a single ruthenium adatom at a close-packed step of Pd(100) was studied in transition-state theory on r2SCAN+rVV10 with PBEsol's prefactor (remark: this method missed its lab check on barriers; the adatom is metastable, as it's lower once it enters or rearranges the surface; the slab's magnetism may be an artefact; the prefactor is assumed, and may be tenfold off), where its exchange rate per path for step descent at 25 °C equals 17000 s⁻¹, its exchange rate per path for step descent at 100 °C equals 770000 s⁻¹, its exchange rate per path for step descent at 250 °C equals 6.1e+07 s⁻¹ and its exchange rate per path for step descent at 400 °C equals 6.9e+08 s⁻¹.